PtCoLiS4 (Imma, No. 74); r2SCAN; electrons per atom (filled shells, Co 3d): 7.6; band centre from the valence band top (filled shells, Co 3d): -1.37 eV; electrons per atom (filled shells, Pt 5d): 8.2; band centre from the valence band top (filled shells, Pt 5d): -3.90 eV; electrons per atom (filled shells, S 3p): 4.6; band centre from the valence band top (filled shells, S 3p): -3.19 eV
Fe2V4Hf3 (P-1, No. 2); r2SCAN; electrons per atom (filled shells, Hf 5d): 3.2; band centre from the Fermi level (filled shells, Hf 5d): -1.65 eV; electrons per atom (filled shells, V 3d): 3.9; band centre from the Fermi level (filled shells, V 3d): -1.43 eV; electrons per atom (filled shells, Fe 3d): 6.8; band centre from the Fermi level (filled shells, Fe 3d): -2.25 eV
Ba4GeSb (C2/c, No. 15); r2SCAN; electrons per atom (filled shells, Ba 5p): 6.0; band centre from the Fermi level (filled shells, Ba 5p): -14.61 eV; electrons per atom (filled shells, Ge 4s): 1.8; band centre from the Fermi level (filled shells, Ge 4s): -7.54 eV; electrons per atom (filled shells, Ge 4p): 4.2; band centre from the Fermi level (filled shells, Ge 4p): -1.32 eV
Ta2P (Pnnm, No. 58); r2SCAN; electrons per atom (filled shells, Ta 5d): 4.2; band centre from the Fermi level (filled shells, Ta 5d): -3.12 eV; electrons per atom (filled shells, P 3p): 3.6; band centre from the Fermi level (filled shells, P 3p): -5.44 eV
Sc3Cu2Ga7 (R-3m); r2SCAN; electrons per atom (filled shells, Sc 3d): 1.9; band centre from the Fermi level (filled shells, Sc 3d): -1.70 eV; electrons per atom (filled shells, Cu 3d): 9.7; band centre from the Fermi level (filled shells, Cu 3d): -3.88 eV; electrons per atom (filled shells, Ga 4s): 1.0; band centre from the Fermi level (filled shells, Ga 4s): -7.23 eV
Zn2AgPd (Fm-3m, No. 225); r2SCAN; electrons per atom (filled shells, Pd 4d): 9.6; band centre from the Fermi level (filled shells, Pd 4d): -3.20 eV; electrons per atom (filled shells, Ag 4d): 9.9; band centre from the Fermi level (filled shells, Ag 4d): -5.49 eV; electrons per atom (filled shells, Zn 3d): 10; band centre from the Fermi level (filled shells, Zn 3d): -7.67 eV
C13H17NO3S3 (P-1, No. 2); r2SCAN+rVV10; electrons per atom (filled shells, C 2p): 2.9; band centre from the valence band top (filled shells, C 2p): -5.63 eV; electrons per atom (filled shells, H 1s): 0.7; band centre from the valence band top (filled shells, H 1s): -6.24 eV; electrons per atom (filled shells, O 2p): 4.8; band centre from the valence band top (filled shells, O 2p): -4.66 eV
L12 Tl3Yb; r2SCAN; electrons per atom (filled shells, Tl 6p): 1.7; band centre from the Fermi level (filled shells, Tl 6p): -2.72 eV